* gas-phase abstraction from InF₃ by atomic hydrogen to form InF₂ and HF: ωB97X-D3(BJ) net atomic charge of In in the first product by Hirshfeld partitioning 0.71 e, H-F bond length in the second product (bond formed by the reaction) 0.93 Å, Mayer bond order of the new H-F bond in the second product 0.97